According to BEEF-vdW on rev-vdW-DF2 geometries, an ordered monolayer of the carboxylic acid C13H23F3O2 (R-COOH → RCOO* + ½ H2, R = 12,12,12-trifluorododecyl) on Cu(111) (clean surface) (remark: not checked against measurements; a small difference, which magnifies errors) has a reaction energy per additional molecule as coverage goes from 3.04 to 3.64 nm⁻² (negative if favourable) of -1.3 eV and a reaction energy per additional molecule as coverage goes from 3.64 to 4.55 nm⁻² (negative if favourable) of -0.7 eV.
According to optB88-vdW on rev-vdW-DF2 geometries, an ordered monolayer of the carboxylic acid C19H38O2 (R-COOH → RCOO* + H*, R = octadecyl, H* on a surface anion) on clean α-Al2O3(0001) surface (remark: not checked against measurements; a small difference, which magnifies errors; at one density or more, a surface atom has sunk, which raises the work function, and another form may be as low) has a reaction energy per additional molecule as coverage goes from 2.56 to 3.41 nm⁻² (negative if favourable) of -5.9 eV.
According to optB88-vdW on rev-vdW-DF2 geometries, an ordered monolayer of the carboxylic acid C12H24O2 (R-COOH → RCOO* + H*, R = undecyl, H* on a surface anion) on bare monoclinic WO3(001) (remark: not checked against measurements; a small difference, which magnifies errors; at one density or more, protons moved, so the layer isn't quite the equation's product) has a reaction energy per additional molecule as coverage goes from 1.84 to 3.69 nm⁻² (negative if favourable) of -2.8 eV.
At the optB88-vdW//r2SCAN+rVV10 level, an inhibitor layer of acetic acid (bound by AcOH → C2H3O2* + ½ H2) on bare (0001) face of cobalt (1.47 nm² surface unit cell) (remark: r2SCAN+rVV10 missed its lab check on layers' densities and losses) shows a reaction energy per added molecule from 0 to 0.7 per nm² of -0.98 eV, a reaction energy per added molecule from 0.7 to 1.4 per nm² of -1.08 eV, a reaction energy per added molecule from 1.4 to 2 per nm² of -1.15 eV, a reaction energy per added molecule from 2 to 2.7 per nm² of -1.09 eV, a reaction energy per added molecule from 2.7 to 4.1 per nm² of -1.12 eV and a reaction energy per added molecule from 4.1 to 4.8 per nm² of -1.29 eV.
At the rev-vdW-DF2 level, an ordered monolayer of the carboxylic acid C12H24O3 (R-COOH → RCOO* + H*, R = 11-hydroxyundecyl, H* on a surface anion) on (-111) face of bare monoclinic HfO2 (remark: not checked against measurements; a small difference, which magnifies errors) shows a reaction energy per additional molecule as coverage goes from 2.29 to 4.58 nm⁻² (negative if favourable) of -2.7 eV.
At the optB88-vdW//r2SCAN+rVV10 level, an inhibitor layer of methoxytrimethylsilane (bound by SiMe3(OMe) → SiC4H11O* + ½ H2) on bare Ru(0001) (1.57 nm² cell) (remark: r2SCAN+rVV10 missed its lab check on layers' densities and losses; a molecule has in effect broken) shows a reaction energy per added molecule from 0.6 to 1.3 per nm² of -1.10 eV, a reaction energy per added molecule from 1.3 to 1.9 per nm² of -1.15 eV, a reaction energy per added molecule from 1.9 to 2.5 per nm² of -0.55 eV and a reaction energy per added molecule from 2.5 to 3.2 per nm² of 1.01 eV.
According to rev-vdW-DF2//r2SCAN+rVV10, an inhibitor layer of acetic acid (bound by AcOH → C2H3O* + O* + ½ H2) on bare (110) face of molybdenum (1.54 nm² surface unit cell) (remark: r2SCAN+rVV10 missed its lab check on layers' densities and losses; the first product reacted further) has a reaction energy per added molecule from 3.9 to 4.6 per nm² of -1.79 eV.
According to r2SCAN+rVV10, an inhibitor layer of butanal (bound by butanal + H* → C4H9O*) on 2×1-reconstructed Si(100) with both atoms of each dimer terminated by one H apiece (1.18 nm² surface unit cell) (remark: this method missed its lab check on layers' densities and losses; this layer may not form) has a reaction energy per added molecule from 0 to 0.8 per nm² of -1.90 eV, a reaction energy per added molecule from 0.8 to 1.7 per nm² of -1.92 eV, a reaction energy per added molecule from 1.7 to 2.5 per nm² of -1.95 eV, a reaction energy per added molecule from 2.5 to 3.4 per nm² of -2.09 eV, a reaction energy per added molecule from 3.4 to 4.2 per nm² of -1.88 eV and a reaction energy per added molecule from 4.2 to 5.1 per nm² of -2.10 eV.
At the HSE06-D3(BJ)//r2SCAN+rVV10 level, an inhibitor layer of benzoic acid (bound by PhCOOH + NH2* → C7H5O2* + NH3) on amorphous Si3N4 with 4.3 NH2 and 4.3 NH per 100 Å² of surface (1.16 nm² surface unit cell) (remark: r2SCAN+rVV10 missed its lab check on layers' densities and losses; one patch of a glass that a learned potential made; the slab has a lower form) shows a reaction energy per added molecule from 0 to 0.9 per nm² of -0.96 eV, a reaction energy per added molecule from 0.9 to 1.7 per nm² of -0.82 eV, a reaction energy per added molecule from 1.7 to 2.6 per nm² of -0.82 eV, a reaction energy per added molecule from 2.6 to 3.4 per nm² of -0.80 eV and a reaction energy per added molecule from 3.4 to 4.3 per nm² of -0.56 eV.
At the RPBE//r2SCAN+rVV10 level, an inhibitor layer of ethanol (bound by EtOH → C2H5O* + ½ H2) on bare W(110) (1.48 nm² cell) (remark: r2SCAN+rVV10 missed its lab check on layers' densities and losses) shows a reaction energy per added molecule from 0 to 0.7 per nm² of -0.79 eV, a reaction energy per added molecule from 0.7 to 1.3 per nm² of -0.60 eV, a reaction energy per added molecule from 1.3 to 2.7 per nm² of -0.55 eV, a reaction energy per added molecule from 2.7 to 3.4 per nm² of -0.59 eV, a reaction energy per added molecule from 3.4 to 4.7 per nm² of -0.22 eV and a reaction energy per added molecule from 4.7 to 5.4 per nm² of 0.26 eV.
According to r2SCAN+rVV10, an inhibitor layer of bis(dimethylamino)dimethylsilane (bound by SiMe2(NMe2)2 + H* → SiC4H12N* + C2H7N) on amorphous TiO2 surface with an OH density of 4.1 nm⁻² (1.46 nm² surface unit cell) (remark: this method missed its lab check on layers' densities and losses; one patch of a glass that a learned potential made) has a reaction energy per added molecule from 0 to 0.7 per nm² of -1.43 eV, a reaction energy per added molecule from 0.7 to 1.4 per nm² of -1.45 eV, a reaction energy per added molecule from 1.4 to 2 per nm² of -1.06 eV and a reaction energy per added molecule from 2 to 2.7 per nm² of -0.63 eV.
At the optB88-vdW//r2SCAN+rVV10 level, an inhibitor layer of diethyl disulfide (bound by Et2S2 → 2 C2H5S*) on clean TiN(100) surface (1.78 nm² surface unit cell) (remark: r2SCAN+rVV10 missed its lab check on layers' densities and losses) shows a reaction energy per added molecule from 0 to 0.6 per nm² of -2.76 eV, a reaction energy per added molecule from 0.6 to 1.1 per nm² of -2.76 eV, a reaction energy per added molecule from 1.1 to 1.7 per nm² of -2.84 eV and a reaction energy per added molecule from 1.7 to 2.2 per nm² of -2.69 eV.
According to r2SCAN+rVV10 on rev-vdW-DF2 geometries, an ordered monolayer of the phosphonic acid C8H19O3P (R-PO(OH)2 → RPO3* + H2, R = octyl) on Au(111) (clean surface) (remark: not checked against measurements; without the herringbone reconstruction; a small difference, which magnifies errors) has a reaction energy per additional molecule as coverage goes from 3.43 to 3.92 nm⁻² (negative if favourable) of 0.4 eV and a reaction energy per additional molecule as coverage goes from 3.92 to 4.58 nm⁻² (negative if favourable) of 0.9 eV.
At the HSE06-D3(BJ)//r2SCAN+rVV10 level, an inhibitor layer of 1,2,4-triazole (bound by triazole + OH* → C2H2N3* + H2O) on amorphous SiO2 surface with an OH density of 4.1 nm⁻² (1.45 nm² surface unit cell) (remark: r2SCAN+rVV10 missed its lab check on layers' densities and losses; one patch of a glass that a learned potential made; the full layer is unfavourable at 200 °C and 100 Pa; the slab has a lower form; this layer may not form) shows a reaction energy per added molecule from 2.8 to 3.4 per nm² of 0.70 eV and a reaction energy per added molecule from 3.4 to 4.1 per nm² of 1.55 eV.
According to optB88-vdW on rev-vdW-DF2 geometries, an ordered monolayer of the thiol C8H18S (R-SH → RS* + ½ H2, R = octyl) on bare Ir(111) (remark: not checked against measurements; a thicker slab probably binds a little more strongly; a small difference, which magnifies errors) has a reaction energy per additional molecule as coverage goes from 3.93 to 4.49 nm⁻² (negative if favourable) of -2.1 eV and a reaction energy per additional molecule as coverage goes from 4.49 to 5.24 nm⁻² (negative if favourable) of -1.4 eV.
According to rev-vdW-DF2, an ordered monolayer of the phosphonic acid C10H6F17O3P (R-PO(OH)2 → RPO3H* + H*, R = 1H,1H,2H,2H-perfluorodecyl, H* on a surface anion) on (-111) face of bare monoclinic ZrO2 (remark: not checked against measurements; a small difference, which magnifies errors; at one density or more, protons moved, so the layer isn't quite the equation's product) has a reaction energy per additional molecule as coverage goes from 2.25 to 3.38 nm⁻² (negative if favourable) of -2.5 eV.